Hf2W2NbN5 [Cm] (on the lattice of Hf2Ti2NbN5) was studied in r2SCAN meta-GGA, where its density of states within about 0.2 eV of the Fermi level equals 0.286 states/eV per atom.
Within PET-OMat-S (machine-learned potential), PdInSn2 [P-3m1] is found to have a lowest optical phonon at the zone centre (negative if imaginary) of 44.94 cm⁻¹.
W4S3Se5 [P3m1] (biaxially strained by -2% in the (0001) plane) was studied in rev-vdW-DF2, where its volume equals 19 Å³/atom.
Within HSE06@PBE, AlGaF6 [R-3] (+2.25% biaxial strain in the (0001) plane, other dimensions held) is found to have a calculated smallest direct gap of 7.846 eV.
Within PET-MAD-S 1.6 (machine-learned potential), Mg2AuSn [F-43m] (remark: without LO-TO splitting) is found to have a highest zone-center phonon frequency of 232 cm-1.
Within vdW-DF-cx, GaS [R-3m] is found to have an elastic constant C33 of 40.22 GPa and an elastic constant C44 of 12.18 GPa.
WMoSe4 [C2/m] (-4.5% uniaxial strain along [010]) was studied in PBE+D3(BJ) (remark: doubtful), where its hole mass (harmonic mean over directions) equals 1.040 m_e.
Pt2Ni2GeSi3 [Pm] was studied in SevenNet-0 (machine-learned potential), where its bulk modulus equals 165 GPa.